First-principles data

## amorphous InGaZnO4, Zn atom (bonded to 4 O; 3.71 Å from the defect) at interstitial H (charge -1; as H on metal; nearest metals In at 1.9 Å, In at 2.0 Å, Zn at 3.3 Å, Zn at 3.3 Å and Ga at 3.3 Å)
r²SCAN results
remark: such values missed their lab check; a learned potential made the glass; usually not the lowest form at this charge
C_Q (e²qQ/h) of ⁶⁷Zn: -20.6 MHz
EFG asymmetry parameter η: 0.83